r2SCAN+rVV10 gives Ge1 O32 Ti12 W2 (space group C2, #5) a B0 of 197 GPa.

DFT-r2SCAN predicts that Ge1 Li1 Mg1 Se3 (space group P-31m, #162) has a mean atomic volume of 21.9 Å³/atom.

DFT-r2SCAN gives the Pd5 Tl3(10-1) surface (space group C2/c, #15) a surface energy γ of 1.00 J/m2.

DFT-HSE06 predicts that BaWS4 (space group P21/c) has a calculated band gap of 2.62 eV.

DFT-r2SCAN gives the C3 Ca1 Hf8 N7 Y1(0001) surface (space group R3m, #160) (remark: on the second side of (0001), with the saddle 0.64 eV below the gas) a dissociative adsorption barrier of gas-phase NH3 (r2SCAN) of 0.00 eV.

DFT-r2SCAN predicts that the B2 Gd3 N3 Ni2(112) surface (space group I4/mmm, #139) has a surface energy γ of 1.37 J/m2.

DFT-r2SCAN gives Fe2 Mg1 O4 (space group C2221, #20) (element: O) a surface oxygen vacancy formation energy of 3.40 eV.

DFT-r2SCAN gives La1 Mg2 N4 Ta1 (space group I-42m, #121) a magnetization M of 0.00 μB per atom.